Formula; Symmetry; Functional; Result
Sr2EuAsCl3; P4/mmm; HSE06; computed least direct gap 1.86 eV
bismuth gallium oxide BiGaO3; R3c; HSE06; "computed least direct gap 4.47 eV; computed band gap with spin-orbit coupling 3.87 eV; computed least direct gap with spin-orbit coupling 4.04 eV"
lithium neptunium molybdenum oxide LiNp2MoO8; Cmmm; HSE06; computed least direct gap 1.16 eV
CsHgCl3; P32; HSE06; "computed least direct gap 2.44 eV; computed band gap with spin-orbit coupling 2.14 eV; computed least direct gap with spin-orbit coupling 2.41 eV"
cesium zirconium antimonide Cs2ZrSb2; Ibam; HSE06; "computed least direct gap 0.86 eV; computed band gap with spin-orbit coupling 0.78 eV; computed least direct gap with spin-orbit coupling 0.84 eV"
OsIBr3; Cc; HSE06; computed least direct gap 0.99 eV
ZnCm6Si2S14; P3; r2SCAN; computed least direct gap 2.42 eV
Cs2MnAuS4; Amm2; HSE06; "computed least direct gap 2.41 eV; computed band gap with spin-orbit coupling 2.40 eV"
CaFe4(PO4)4; P-1; HSE06; computed least direct gap 1.70 eV
K8As2Te; Immm; HSE06; "computed least direct gap 1.15 eV; computed band gap with spin-orbit coupling 1.10 eV; computed least direct gap with spin-orbit coupling 1.12 eV"
C10H12O2; P-1; HSE06; "computed least direct gap 6.49 eV; computed band gap with spin-orbit coupling 6.39 eV"
KNa2IrBr6; R3; HSE06; "computed least direct gap 3.36 eV; computed band gap with spin-orbit coupling 3.20 eV; computed least direct gap with spin-orbit coupling 3.20 eV"
barium zinc fluoride Ba4Zn3F14; P-62m; HSE06; "computed least direct gap 7.46 eV; computed band gap with spin-orbit coupling 7.41 eV"
strontium silver neptunium oxide Sr2AgNpO6; C2/m; HSE06; computed least direct gap 2.05 eV
Sr2PtTeO6; C2/m; HSE06; "computed least direct gap 3.32 eV; computed band gap with spin-orbit coupling 3.15 eV; computed least direct gap with spin-orbit coupling 3.30 eV"
rubidium cerium mercury telluride RbCeHgTe3; Cmcm; HSE06; computed least direct gap 1.79 eV